Calculated properties

monoclinic Cl$_{4}$In$_{2}$RbTl in P2/m, under biaxial strain of +1.2% in the (010) plane by PBEsol → lowest ω$_{opt}$(Γ) (< 0 if imaginary) -45.20 1/cm, average electronic part of the relative permittivity 4.251, n$_{∞}$ (orientational average) 2.062
orthorhombic C$_{4}$Nb$_{3}$Ta$_{3}$ in Amm2 by mBEEF → ΔH$_{f}$ -0.16 eV/atom
trigonal Al$_{6}$As$_{5}$Sb in P3m1 by PBE0-1/3 → computed band gap 2.27 eV
orthorhombic CsF$_{7}$LaLu in Amm2 by SevenNet-0 (machine-learned potential) → lowest ω$_{opt}$(Γ) (< 0 if imaginary) 44.95 1/cm